| formula | symmetry | case | method | remark | result |
|---|---|---|---|---|---|
| bare rutile TiO2(110) | - | reaction InMe3 → InMe2* + Me* (dissociative adsorption), 1.15 nm² cell | r2SCAN+rVV10 | sensitive to the slab's thickness | zero-point vibrational energy (ZPVE) correction to the barrier height, measured from the adsorbed state -0.02 eV; ZPE contribution to the saddle-point energy relative to the separated reactants -0.01 eV; ΔE_ZPE of adsorption, prior to reaction 0.02 eV; zero-point energy correction to the reaction energy from the separated reactants to the product -0.01 eV |
| non-crystalline In–Ga–Zn oxide with [In]:[Ga]:[Zn] = 4:1:1 | - | O atom (neighbours In at 2.04 Å (which has 5 O), In at 2.10 Å (5 O), In at 2.11 Å (5 O), In at 2.44 Å (7 O)), quenched sample #7, defects: none, rearranged to lower energy, broadening: 1 eV, energy calibration: measured ZnO peak | r2SCAN with half a core hole | not checked against measurements; a learned potential made the glass | oxygen K-edge photoabsorption cross section at peak 1 of 2 1.05 Mb; maximum cross-section σ_max of O K-edge absorption peak 2 of 2 0.98 Mb |
| a-In-Ga-O (cation ratio In:Ga = 1:5) | - | In atom (neighbours O at 2.09, 2.12, 2.12, 2.20, 2.22 and 2.62 Å; nearest metal Ga at 2.93 Å; 3.94 Å from the defect) at an O vacancy with one H 3.3 Å away (charge 0; as H on metal; the missing O was bonded to 3 Ga; the metals nearest to the vacant site are Ga at 1.4 Å, Ga at 1.8 Å, Ga at 2.2 Å, Ga at 3.2 Å and Ga at 3.6 Å) | LAK on r2SCAN geometries | a learned potential made the glass; this form is never the stable one in HSE06 | s contribution to the local spin moment in the PAW sphere 0.001 electrons; on-site p spin magnetisation within the PAW radius 0.000 electrons; d-orbital spin population in the atom's PAW sphere 0.000 electrons |
| Fe | Im-3m, No. 229 | under (123)[-1-11] shear, all other stress components relaxed | RPBE | not checked against measurements; functionals differ widely for this metal | critical engineering shear strain at the stress peak 14 % |